{"formula": "CrRh3", "sg": "No. 221", "case": "uniaxial strain ∥ [111]: +3.6%, transverse dimensions constant", "xc": "LAK", "total magnetic moment per atom [Bohr magnetons per atom]": 0.45}
{"formula": "NiGeO3", "sg": "No. 155", "case": "R32 ordering, 88% unlike pairs", "xc": "r2SCAN+rVV10", "remark": "not the ground state", "total magnetic moment per atom [Bohr magnetons per atom]": 0.40}
{"formula": "Ag3Co3Al", "sg": "No. 160", "case": "ferromagnetic", "xc": "GGA-PBEsol", "remark": "doubtful", "total magnetic moment per atom [Bohr magnetons per atom]": 0.50}
{"formula": "MnFe5Al6", "sg": "P4/mmm", "xc": "PBEsol+SOC", "total magnetic moment per atom [Bohr magnetons per atom]": 0.44}
{"formula": "FeMg6Ge2", "sg": "P-62m", "case": "-3% biaxial strain in the (11-20) plane", "xc": "r²SCAN", "total magnetic moment per atom [Bohr magnetons per atom]": 0.22}
{"formula": "Co5CuAg6", "sg": "No. 65", "xc": "HSE", "total magnetic moment per atom [Bohr magnetons per atom]": 0.84}
{"formula": "Ru5Rh3", "sg": "No. 229", "case": "lattice parameters set to Ru5Co3 values", "xc": "HSE", "remark": "doubtful", "total magnetic moment per atom [Bohr magnetons per atom]": 1.49}
{"formula": "molybdenum tetrabromide", "sg": "No. 12", "xc": "r2SCAN+rVV10", "total magnetic moment per atom [Bohr magnetons per atom]": 0.20}